First-principles data

A B vacancy defect (Vac_B) in BaHfB2O6 in R-3c (growth conditions giving the lowest defect formation energy) was studied in r²SCAN with HSE06 band edges (remark: further charges may be stable), where its defect formation energy of the +2 charge state for E_F at the valence band edge equals 1.22 eV, its defect formation energy of the +1 charge state for E_F at the valence band edge equals 2.32 eV, its defect formation energy of the 0 charge state for E_F at the valence band edge equals 4.50 eV, its defect formation energy of the -1 charge state for E_F at the valence band edge equals 6.65 eV, its defect formation energy of the -2 charge state for E_F at the valence band edge equals 9.39 eV and its defect formation energy of the -3 charge state for E_F at the valence band edge equals 12.15 eV.
Within r²SCAN+rVV10 with HSE06 band edges, Li incorporated on the Be sublattice (Li_Be) in BeCd4Se5 in I-4 (growth conditions giving the lowest defect formation energy) is found to have a defect formation energy of the +1 charge state for E_F at the valence band edge of 1.36 eV, a defect formation energy of the 0 charge state for E_F at the valence band edge of 1.26 eV and a defect formation energy of the -1 charge state for E_F at the valence band edge of 1.35 eV.